DFT results

Ruddlesden-Popper Ba2ZrO4 in I4/mmm by r2SCAN => lattice thermal conductivity in its best direction at 300 K by the Boltzmann equation in r2SCAN 3.93 W/(m K), free path beyond which half of the heat is carried at 300 K by the Boltzmann equation in r2SCAN 10.8 nm, mean lattice thermal conductivity with one isotope of each element at 300 K by the Boltzmann equation in r2SCAN 3.63 W/(m K), share of the heat-carrying phonons' scattering that is by four-phonon collisions at 300 K by the Boltzmann equation in r2SCAN 18 %
Dy2Sc3S6 in P-31c by r2SCAN => shear modulus 48 GPa, Young's modulus 120 GPa
Sr3Rh(CN)3 in P6_3/m by HSE06 => calculated band gap 1.44 eV
Rb3MoO3F3 in R3 by at 0 K, r²SCAN => largest clamped Pockels coefficient r 3.57 pm/V, clamped n³r in the best direction 12.5 pm/V, largest clamped n³r over the permittivity along the field 1.86 pm/V
LaAgAu2In4 in P4/mmm by r2SCAN => density 9.55 g/cm³, cohesive energy 3.36 eV/atom, states at Fermi level 0.436 per eV per atom
CaNiSiN in P4/nmm by r2SCAN => calculated band gap 0.00 eV
CuSiPS in Pmn2_1 by r2SCAN => volume 17.7 Å³ per atom
GaAlSnSb2 in Pnma by HSE06+D3 => calculated band gap 0.87 eV
ThCr2Si2-type ScCo2Si2 by r²SCAN+rVV10 => frequency of ⁴⁵Sc's highest NQR line 1.15 MHz
Ca2TiSiO6 in Fm-3m by the Bethe-Salpeter equation (on r²SCAN's bands) => binding energy of the lowest singlet exciton by the Bethe-Salpeter equation 0.720 eV, separation of the lowest singlet from the first that isn't dark 615 meV, height of the lowest singlet exciton above the lowest triplet 111.7 meV
CaMoN2 in P6_3/mmc by r2SCAN => net magnetic moment 0.00 μB per atom
Ta3O7F in Cmmm by r²SCAN, of the electrons alone, at long wavelengths => birefringence 0.412, refractive index 2.256
Hf2TcPd in Fm-3m by PBEsol => volume 17.2 Å³ per atom
Rb3AsSe4 in R3c by r2SCAN => formation energy -0.97 eV per atom
Tl12V4As2O21 in P-31m by r2SCAN => density-of-states mass of the electrons 5.25 mₑ, electron mass in the lightest direction 2.76 mₑ, electron mass in the heaviest direction 6.33 mₑ, electrons' distance to the next band at their edge 0.00 eV, density-of-states mass of the holes 1.04 mₑ, hole mass in the lightest direction 0.88 mₑ
SrLa2Ta2N6 in I4/mmm by HSE06 => calculated band gap 0.84 eV